Simulation summary

According to transition-state theory on r2SCAN+rVV10, the reaction MoCl5 → MoCl5* (between the inhibitors) at a full inhibitor layer of 1-octanethiol (bound by OctSH → C8H17S* + ½ H2; 6.1 per nm²), less one molecule per cell, on clean W(110) surface (in-plane cell area 1.48 nm², pressure of the gas 10 Pa) (remark: not checked against measurements; from a constrained structure, not a true saddle; the adsorbed precursor is ionized, so this holds only at about one per cell; the inhibitors move aside, over an unknown barrier; the top may be a constrained point on the way into the layer; with estimated vibrations) has a log10 of the net turnover frequency in s⁻¹ at 250 °C, neglecting competing reactions of 4.1, a log10 of the net turnover frequency in s⁻¹ at 400 °C, neglecting competing reactions of 3.9 and a log10 of the net turnover frequency in s⁻¹ at 550 °C, neglecting competing reactions of 3.3. At the transition-state theory on optB88-vdW//r2SCAN+rVV10 level, (1-ethyl-1,4-cyclohexadiene)(ethylbenzene)ruthenium adsorbed on clean Cu(111) surface (in-plane cell area 1.48 nm², pressure of the gas 10 Pa) (remark: not checked against measurements) shows a log10(equilibrium coverage) of the molecularly adsorbed species at 250 °C, as a fraction of sites and with reactions neglected of -3.4. According to r2SCAN+rVV10, the reaction [C6H6N]* + GaCl3 → Cl* + [C6H6N]GaCl2 at a full inhibitor layer of aniline (bound by aniline → C6H6N* + ½ H2; 4.5 per nm²) on bare TiN(100) surface (in-plane cell area 1.78 nm²) (remark: not checked against measurements) has an adsorbed-product state energy with respect to the isolated reactants of 0.01 eV and a reaction energy from the separated reactants to the separated products of 0.56 eV. According to HSE06-D3(BJ)//r2SCAN+rVV10, tetrakis(dimethylamido)hafnium adsorbed on a full inhibitor layer of (3-aminopropyl)triethoxysilane (bound by APTES → SiC9H22NO3* + H*; 1.7 per nm²) on amorphous Si3N4 with 4.3 NH2 and 4.3 NH per nm² (1.16 nm² cell) (remark: not checked against measurements; one patch of a glass that a learned potential made; the reference layer relaxed to a lower form; the slab has a lower form) has a molecular E_ads, negative for exothermic adsorption of -0.85 eV.